r2SCAN + Landauer transport run on Σ65 (970)[001] symmetric tilt grain boundary in bcc Mo (remark: this method missed its lab check) finished: specific resistance = 0.559 fΩ m², average reflection probability R = 39.7 %, Landauer–Büttiker conductance per unit area = 0.7096 ×10¹⁵ S/m²
PBEsol + Landauer transport run on the Σ37 (610)[001] symmetric tilt grain boundary in CsCl-type NiAl (remark: the same calculation in r2SCAN missed its lab check on pure metals' clean boundaries) finished: specific resistance = 0.458 fΩ m², average reflection probability R = 31.3 %, Landauer–Büttiker conductance per unit area = 0.6828 ×10¹⁵ S/m²